{"formula": "interstitial H near the interface of Si3N4 on the polar faces of GaN", "case": "4.7 Å into the amorphous Si3N4 from interface 2, the N face, (000-1), of GaN against Si3N4, bonded to 1 N at charge +1, bonded to 1 Si at charge -1", "xc": "HISS", "remark": "one site in one model; shallow levels aren't counted", "stable defect charge at E_F − E_V = 0, with E_V that of GaN [e]": 1, "q(E_F = E_CBM), GaN [e]": -1}